Simulation summary

Within DFT-HSE06, interstitial N in monoclinic ZrO2 (space group P21/c) (charge 0, spin 1/2, about C1 symmetry, nucleus: Zr with 7 O at 2.08 to 2.32 Å and 1 N at 2.22 Å, 2.22 Å from the atom with the most spin) (remark: this charge is never the stable one; the isotropic part is numerically unsure by about 3 MHz; the isotropic part lacks core polarization) is found to have a ⁹¹Zr isotropic hyperfine coupling constant of 6.51 MHz. An iron dopant on a hafnium site (FeHf) in HfZrO4 (space group Pc, No. 7) (polar orthorhombic phase, Hf and Zr in alternate (001) planes, charge +2, spin 2, about C1 symmetry, nucleus: Zr with 7 O at 2.01 to 2.35 Å, 3.28 Å from the atom with the most spin) was studied in DFT-HSE06 (remark: hardly checked against measurements for such a metal; a lower, rearranged state exists; the ground state is unsure; the isotropic part is numerically unsure by about 3 MHz; the isotropic part lacks core polarization), where its ⁹¹Zr isotropic hyperfine coupling constant equals -3.69 MHz.